GaB₄P₅ (space group Cm, monoclinic) ((001) in-plane biaxial strain of +2.4%) was studied in DFT-PBEsol, where its longest P–neighbour distance in the first coordination sphere equals 2.059 Å and its lattice strain perpendicular to the (001) planes equals -0.997 %.

ZrP₂ (space group Pnma, orthorhombic) was studied in DFT-PBEsol, where its longest P–neighbour distance in the first coordination sphere equals 2.788 Å.

Within DFT-r2SCAN, In₈P₇As (space group Cm, monoclinic) ((010) in-plane biaxial strain of -1%) is found to have a longest P–neighbour distance in the first coordination sphere of 2.561 Å and a lattice strain perpendicular to the (010) planes of 0.715 %.

Al₂InPAs₂ (space group Imm2, orthorhombic) ((010) in-plane biaxial strain of +2.4%) was studied in DFT-PBE, where its longest P–neighbour distance in the first coordination sphere equals 2.612 Å and its lattice strain perpendicular to the (010) planes equals -1.304 %.

CuMgP (space group Pnma, orthorhombic) was studied in DFT-r2SCAN, where its longest P–neighbour distance in the first coordination sphere equals 2.751 Å.

P2Se3 (space group P21/c) (+1.2% uniaxial strain along [100]) was studied in PBE+D3(BJ), where its longest P–neighbour distance in the first coordination sphere equals 2.350 Å and its mean transverse strain ε_trans equals -0.138 %.

Within DFT-PBEsol, Fe₂BaP₂I₂ (space group Immm, orthorhombic) (uniaxial [100] strain of -0.5%) is found to have a longest P–neighbour distance in the first coordination sphere of 2.091 Å and a mean transverse strain ε_trans of 0.200 %.

Within PBE+D3(BJ), Al₂B₄N₃P₃ (space group Cm, monoclinic) ((001) in-plane biaxial strain of -3%) is found to have a longest P–neighbour distance in the first coordination sphere of 1.876 Å and a lattice strain perpendicular to the (001) planes of 0.791 %.

In₆P₅Sb (space group Cm, monoclinic) (uniaxial [100] strain of -0.5%) was studied in DFT-PBEsol, where its longest P–neighbour distance in the first coordination sphere equals 2.595 Å and its mean transverse strain ε_trans equals 0.174 %.

Within DFT-PBEsol, NbTaP₂ (space group Pc, monoclinic) ((001) in-plane biaxial strain of +3%) is found to have a longest P–neighbour distance in the first coordination sphere of 2.574 Å and a lattice strain perpendicular to the (001) planes of -2.578 %.

InAlPAs (space group Pmm2) (-1.2% biaxial strain in the (001) plane) was studied in DFT-PBE, where its longest P–neighbour distance in the first coordination sphere equals 2.569 Å and its lattice strain perpendicular to the (001) planes equals 1.215 %.

Al₃GaP₂As₂ (space group Pm, monoclinic) ((001) in-plane biaxial strain of +1%) was studied in DFT-PBE, where its longest P–neighbour distance in the first coordination sphere equals 2.430 Å and its lattice strain perpendicular to the (001) planes equals -0.542 %.

Within DFT-PBEsol, AlGaP₂ (space group Pmc2₁, orthorhombic) (uniaxial [001] strain of +1.2%) is found to have a longest P–neighbour distance in the first coordination sphere of 2.389 Å and a mean transverse strain ε_trans of -0.227 %.

monoclinic NiP₂ ((100) in-plane biaxial strain of +1.6%) was studied in DFT-PBEsol, where its longest P–neighbour distance in the first coordination sphere equals 2.251 Å and its lattice strain perpendicular to the (100) planes equals -1.423 %.

Within DFT-r2SCAN, MoPAs (space group Cmc21) is found to have a longest P–neighbour distance in the first coordination sphere of 2.493 Å.

Within rVV10, GaB₃N₂P₂ (space group Pmm2, orthorhombic) (under 2 GPa) is found to have a longest P–neighbour distance in the first coordination sphere of 2.042 Å and a (V − V_0)/V_0 of -5.362 %.